Task: estimate the DFT (LDA) result for Zr6AlC (R-3).
Answer: E_f -0.30 eV/atom